Computed values

Pca2₁ ZrO2 with 6.25% Sr on cation sites, compensated by vacancies on 3.12% of O sites, clamped to the polar phase's (001) plane at +2% biaxial strain, in its own lowest orientation, one quasi-random Zr30Sr2O62 cell
functional: HSE06 on r2SCAN+rVV10 geometries
remark: not checked against measurements
computed band gap (counting any defect levels): 5.0 eV

tetragonal (P42/nmc) Hf0.5Zr0.5O2 with Zn on 6.25% of the cation sites and W on 6.25% of the cation sites, stress-free, one quasi-random Hf14Zr14Zn2W2O64 cell
functional: hybrid DFT (HSE06)
remark: not checked against measurements; the tetragonal cell is distorted, and is tetragonal only on average
computed band gap (counting any defect levels): 4.4 eV

antipolar HfO2, orthorhombic, SG 61 (Pbca), clamped to the polar phase's (101) plane at +3% biaxial strain, in its own lowest orientation
functional: r2SCAN+rVV10
remark: not checked against measurements
computed band gap: 4.7 eV

Y,Mo-codoped polar orthorhombic Hf0.5Zr0.5O2 (Pca2₁) with 12.5% Y and 6.25% Mo on the cation sites, stress-free, one quasi-random Hf13Zr13Y4Mo2O64 cell, lowest unconstrained path found for polarization reversal in 32 formula units
functional: HSE06 on r2SCAN+rVV10 geometries
remark: the saddle is unconfirmed
computed band gap (at the transition state): 3.3 eV

monolayer SnSiSe2 in the SnS structure, Si and Se on top, Sn and Se at the bottom, relaxed from a polar start
functional: HSE06 on r2SCAN+rVV10 geometries
remark: not checked against measurements; another form is lower than the polar one
computed band gap: 1.4 eV

Ho-doped antipolar orthorhombic Pbca Hf0.5Zr0.5O2 with 18.8% Ho on the cation sites and 4.69% charge-compensating O vacancies on the O sites, stress-free, one quasi-random Hf13Zr13Ho6O61 cell
functional: HSE06 on r2SCAN+rVV10 geometries
remark: not checked against measurements; the antipolar phase is strongly distorted; a more distorted form of the stress-free antipolar phase is lower; 4f levels left out
computed band gap (counting any defect levels): 5.4 eV

16-formula-unit rock-salt MgO supercell with 2 Ga_Mg and 1 V_Mg, lowest arrangement found, stress-free, space group I4/mmm
functional: HSE06 on r2SCAN+rVV10 geometries
remark: not checked against measurements
computed band gap: 6.0 eV

an antiparallel bilayer of GaSe-type GaTe in AbbA BaaB stacking, sites lettered from the bottom, anions in capitals
functional: HSE06 on r2SCAN+rVV10 geometries
remark: not checked against measurements
computed band gap: 1.6 eV

lithium and aluminum co-doped ZnO, hexagonal BN-like polymorph with planarity enforced, 25% and 25% of cation sites respectively, stress-free, one quasi-random Zn24Li12Al12O48 cell
functional: HSE06 on r2SCAN+rVV10 geometries
remark: this method missed its lab check
computed band gap (counting any defect levels): 2.6 eV

(Li, Nb)-codoped w-GaN with Li on 4.17% and Nb on 4.17% of cation sites, stress-free, one quasi-random Ga44Li2Nb2N48 cell, uniform polarization reversal through the layered hexagonal structure
functional: HSE06 on r2SCAN+rVV10 geometries
computed band gap (at the transition state): 2.6 eV

tetragonal (P42/nmc) ZrO2 co-doped with 3.12 at.% Ge and 3.12 at.% Sn (cation basis), stress-free, one quasi-random Zr30GeSnO64 cell
functional: DFT-PBEsol
remark: not checked against measurements
computed band gap (counting any defect levels): 3.9 eV

zinc blende AlN with In on 8.33% of the cation sites and Lu on 8.33% of the cation sites, stress-free, one quasi-random Al40In4Lu4N48 cell
functional: DFT-PBEsol
remark: the same calculation in HSE06 missed its lab check
computed band gap (counting any defect levels): 3.0 eV

Pca2₁ ZrO2 with 12.5% Ti on the cation sites, (001) film at -2% biaxial strain, one quasi-random Zr28Ti4O64 cell, lowest unconstrained path found for polarization reversal in 32 formula units
functional: HSE06 on r2SCAN+rVV10 geometries
computed band gap (at the transition state): 4.7 eV

Al,H-codoped polar orthorhombic HfO2 (Pca2₁) with Al on 3.12% of cation sites and H on 1.56% of anion sites, stress-free, one quasi-random Hf31AlO63H cell
functional: HSE06 on r2SCAN+rVV10 geometries
remark: not checked against measurements
computed band gap (counting any defect levels): 5.9 eV

Ca-doped antipolar orthorhombic Pbca HfO2 with 6.25% Ca on the cation sites and 3.12% charge-compensating O vacancies on the O sites, clamped to the polar phase's (001) plane at -2% biaxial strain, in its own lowest orientation, one quasi-random Hf30Ca2O62 cell
functional: DFT (r2SCAN)
remark: not checked against measurements
computed band gap (counting any defect levels): 4.2 eV

6-layer stack of BN in Ab Bc Ab Ca Ab Bc stacking, sites lettered from the bottom, anions in capitals
functional: r2SCAN+rVV10
remark: not checked against measurements
computed band gap: 4.8 eV

polar orthorhombic (Pca21) ZrO2 with La on 12.5% of the cation sites and compensating vacancies on 3.12% of the O sites, clamped to the polar phase's (001) plane at 0% biaxial strain, in its own lowest orientation, one quasi-random Zr28La4O62 cell
functional: DFT (r2SCAN)
remark: not checked against measurements; the best-oriented polar phase is strongly distorted
computed band gap (counting any defect levels): 4.1 eV

layered hexagonal phase of ZnO with a beryllium cation fraction of 8.33%, constrained to stay flat, clamped to the wurtzite phase's (0001) plane at +1% biaxial strain, one quasi-random Zn44Be4O48 cell
functional: DFT-PBEsol
remark: the same calculation in HSE06 missed its lab check
computed band gap (counting any defect levels): 1.1 eV

antipolar orthorhombic (Pbca) Hf0.5Zr0.5O2, clamped to the polar phase's (101) plane at -2% biaxial strain, in its own lowest orientation, one quasi-random Hf16Zr16O64 cell
functional: DFT (LDA)
remark: not checked against measurements
computed band gap: 4.0 eV

P21/c ZrO2 with 3.12% of the cations replaced by Zn, charge-balanced by O vacancies at 1.56% site concentration, clamped to the polar phase's (001) plane at +2% biaxial strain, in its own lowest orientation, one quasi-random Zr31ZnO63 cell
functional: DFT-PBEsol
remark: not checked against measurements
computed band gap (counting any defect levels): 3.6 eV

antipolar orthorhombic (Pbca) ZrO2 with Be on 3.12% of the cation sites and compensating vacancies on 1.56% of the O sites, clamped to the polar phase's (111) plane at -2% biaxial strain, in its own lowest orientation, one quasi-random Zr31BeO63 cell
functional: HSE06 on r2SCAN+rVV10 geometries
remark: not checked against measurements
computed band gap (counting any defect levels): 5.3 eV

zinc and tin co-doped AlN, hexagonal BN-like polymorph with planarity enforced, 8.33% and 8.33% of cation sites respectively, stress-free, one quasi-random Al40Zn4Sn4N48 cell
functional: DFT (r2SCAN)
remark: the same calculation in HSE06 missed its lab check
computed band gap (counting any defect levels): 2.5 eV

Pca2₁ ZrO2 with 12.5% Y on cation sites, compensated by vacancies on 3.12% of O sites, (111) film at +2% biaxial strain, one quasi-random Zr28Y4O62 cell
functional: DFT (r2SCAN)
remark: not checked against measurements; the polar phase is strongly distorted; a more distorted form of the stress-free polar phase is lower
computed band gap (counting any defect levels): 4.0 eV

tetragonal (P42/nmc) ZrO2 co-doped with 6.25 at.% Ca and 6.25 at.% Mo (cation basis), stress-free, one quasi-random Zr28Ca2Mo2O64 cell
functional: HSE06 on r2SCAN+rVV10 geometries
remark: not checked against measurements
computed band gap (counting any defect levels): 3.5 eV

Lu-doped, O-deficient tetragonal HfO2 (P42/nmc) with Lu on 6.25% of cation sites and compensating vacancies on 1.56% of O sites, clamped to the polar phase's (111) plane at 0% biaxial strain, in its own lowest orientation, one quasi-random Hf30Lu2O63 cell
functional: DFT-PBEsol
remark: not checked against measurements
computed band gap (counting any defect levels): 4.3 eV

(B, Gd)-codoped w-AlN with B on 12.5% and Gd on 12.5% of cation sites, stress-free, one quasi-random Al36B6Gd6N48 cell
functional: HSE06 on r2SCAN+rVV10 geometries
remark: this method missed its lab check; 4f levels left out
computed band gap (counting any defect levels): 3.8 eV

monoclinic (P21/c) Hf0.75Zr0.25O2 with Ti on 6.25% of the cation sites, stress-free, one quasi-random Hf23Zr7Ti2O64 cell
functional: DFT (LDA)
remark: not checked against measurements
computed band gap (counting any defect levels): 3.0 eV

bilayer of ZrSSe (Se-Zr-S from the bottom) on ZrSSe (S-Zr-Se from the bottom) in AbC AcB stacking, sites lettered from the bottom, anions in capitals
functional: r2SCAN+rVV10
remark: not checked against measurements
computed band gap: 1.0 eV

(Y, P):Hf0.5Zr0.5O2, antipolar orthorhombic Pbca, Y/(all cations) = 6.25%, P/(all cations) = 6.25%, stress-free, one quasi-random Hf14Zr14Y2P2O64 cell
functional: r2SCAN+rVV10
remark: not checked against measurements
computed band gap (counting any defect levels): 4.0 eV

parallel bilayer of CdI2-type CaCl2 in AbC BcA stacking, sites lettered from the bottom, anions in capitals
functional: HSE06 on r2SCAN+rVV10 geometries
remark: not checked against measurements
computed band gap: 7.1 eV

polar orthorhombic (Pca21) Hf0.5Zr0.5O2 with Ti on 12.5% of the cation sites, (111) film at -2% biaxial strain, one quasi-random Hf14Zr14Ti4O64 cell, uniform polarization reversal with the polar and spacer layers swapping roles
functional: HSE06 on r2SCAN+rVV10 geometries
computed band gap (at the transition state): 4.8 eV

rock salt Al0.67Sc0.33N with P on 4.17% of the anion sites, stress-free, one quasi-random Al32Sc16P2N46 cell
functional: HSE06 on r2SCAN+rVV10 geometries
remark: this method missed its lab check
computed band gap (counting any defect levels): 1.9 eV